Compound & Symmetry & System & Theory & Remark & Result \\
\hline
NaLiSe & P4/nmm & - & hybrid DFT (HSE06) & - & lattice parameter a 4.196 Å; lattice parameter c 6.812 Å; density 3.015 g/cc; average nearest-neighbor distance 2.697 Å \\
barium zinc oxide (BaZnO$_{2}$) & Cmcm & +2% biaxial strain in the (010) plane, other dimensions held & PET-OMAD-S+D3(BJ) (machine-learned potential) & - & strain energy per atom 8.205 meV/atom; mean in-plane stress σ$_{∥}$ (positive = tensile) 4.192 GPa \\
Zr2N & Pnnm & - & DFT (r2SCAN) & - & mean atomic volume 16.1 Å³/atom \\
CaHfSi2O7 & C2 & - & r2SCAN+D3(BJ) & - & lowest zone-center optical phonon frequency (negative if imaginary) 77.25 cm-1; mean high-frequency relative permittivity 3.111; long-wavelength refractive index n$_{∞}$ averaged over polarisation directions 1.764 \\
o-MAX TiMo$_{2}$AlC$_{2}$ & - & - & DFT (PBEsol) & - & lowest zone-center optical phonon frequency (negative if imaginary) 69.77 cm-1; phonon-limited in-plane resistivity ρ$_{ab}$ at 300 K 35.90 micro-ohm cm; phonon-induced electrical resistivity in the c direction at 300 K 83.68 micro-ohm cm; electron-phonon coupling constant λ 0.459; electron mean free path λ (300 K) 3.935 nm \\
CuSnF6 & P-1 & -4.5% uniaxial strain along [010], other dimensions held & MN15 & - & calculated band-gap energy 6.63 eV \\
MgV$_{2}$S$_{4}$O$_{2}$ & Cm & - & DFT (r2SCAN) & - & mean atomic volume 19.5 Å³/atom \\
CaPdGe & P6$_{3}$/mmc & - & r2SCAN+SOC & - & formation enthalpy -0.75 eV/atom \\
cadmium germanium nitride (CdGeN$_{2}$) & R$\bar{3}$m & - & PET-OMat-S (machine-learned potential) & - & mean atomic volume 16.9 Å³/atom \\
KRbPdH2 & Cmcm & - & hybrid DFT (HSE06) & doubtful: it includes the strain energy of another functional's geometry & mixing enthalpy with respect to I4/mmm Rb$_{2}$PdH$_{2}$ and I4/mmm K$_{2}$PdH$_{2}$ 4.103 meV/atom \\
La$_{2}$SbAs & P4/mmm & - & LDA (VWN) & doubtful: it includes the strain energy of another functional's geometry & mixing enthalpy with respect to Fm$\bar{3}$m LaSb and Fm$\bar{3}$m LaAs 47.18 meV/atom \\
PdAuSn & I4mm & - & OFR2 & - & DOS within ~0.2 eV of E$_{F}$ 0.353 states/eV per atom \\
HgPbS & P3m1 & - & HSE12s & doubtful: it relaxed to a cell whose proportions differ from the given one's by over 8% & calculated band-gap energy 0.95 eV \\
YZrIr2Al & I-4m2 & -2.4% uniaxial strain along [001] & PET-OMat-S (machine-learned potential) & - & mean atomic volume 20.0 Å³/atom \\
LaCrSi$_{2}$ & Cmcm & - & hybrid DFT (HSE06) & not the ground state & lowest zone-center optical phonon frequency (negative if imaginary) 104.7 cm-1 \\
ScZrN & P$\bar{6}$m2 & -1.5% biaxial strain in the (11-20) plane & DFT (r2SCAN) & - & mean atomic volume 15.6 Å³/atom \\
Cd$_{4}$SSe$_{3}$ & Pmmm & - & SevenNet-0 (machine-learned potential) & - & mean atomic volume 23.1 Å³/atom \\
Ti4W5 & P-3m1 & - & EAM (force field) & without LO-TO splitting & maximum zone-center phonon frequency (no LO-TO splitting) 298 cm-1 \\
MgCdZn$_{2}$S$_{4}$ & I$\bar{4}$2m & - & rMS-RPBEl & - & directionally averaged hole effective mass (harmonic mean) 0.489 m_e \\
Al8As3N5 & I-4m2 & - & hybrid DFT (HSE06) & doubtful: it includes the strain energy of another functional's geometry & formation enthalpy -0.71 eV/atom \\
Ba2In3Sn & Cm & - & DFT (PBEsol) & - & lowest zone-center optical phonon frequency (negative if imaginary) 49.29 cm-1 \\
LaNiSb2 & P4/nmm & -0.5% biaxial strain in the (110) plane & DFT (r2SCAN) & - & DOS within ~0.2 eV of E$_{F}$ 0.627 states/eV per atom; strain energy per atom 0.472 meV/atom; mean in-plane stress σ$_{∥}$ (positive = tensile) -0.632 GPa \\
Li$_{3}$AgCl$_{4}$ & I$\bar{4}$2m & - & DFT (r2SCAN) & - & static dielectric constant 4.8 \\
barium metaantimonate (BaSb$_{2}$O$_{6}$) & Pbam & - & DFT (PBEsol) & - & effective mass of electrons 0.27 m_e \\
Cu$_{2}$InGaSe$_{4}$ & I$\bar{4}$ & - & r2SCAN+D3(BJ) & - & static dielectric constant 10.8 \\
BeAg₂SnSe₄ & #82 & - & DFT (PBEsol) & without LO-TO splitting & maximum zone-center phonon frequency (no LO-TO splitting) 472 cm-1 \\
Mo$_{3}$SiGe$_{5}$ & C2 & - & HISS & doubtful & directionally averaged hole effective mass (harmonic mean) 0.497 m_e \\
Na$_{2}$HgSiTe$_{4}$ & I$\bar{4}$2m & - & HISS & - & compression modulus 27 GPa \\
Ti$_{2}$Cu$_{3}$Ga & P4/mmm & - & r2SCAN+SOC & - & largest on-site spin moment 0.585 μ_B; maximum absolute local orbital moment 0.004 μ_B \\
Cd2SnPbGe2P2As2 & P1 & -1.6% biaxial strain in the (100) plane & hybrid DFT (HSE06) & - & mean atomic volume 24.0 Å³/atom \\
TiSi3C4 & P3m1 & +1.6% uniaxial strain along [1-100] & TASK & - & calculated lowest direct bandgap 1.980 eV \\
AlCo2Ni & P4/mmm & - & r2SCAN+SOC & - & magnetic moment 0.78 μB/atom \\